{"compound": "wurtzite gallium nitride", "system": "Co interstitial defect (Co(i)), charge +2, spin 3/2, about C3v symmetry, nucleus: Ga with 4 N at 1.93 to 2.00 Å, 4.04 Å from the atom with the most spin, mean of 3 alike", "method": "r²SCAN on HSE06 geometries", "CQ(⁶⁹Ga) [MHz]": 15.4, "net unpaired spin inside the atomic Voronoi polyhedron [electrons]": 0.006}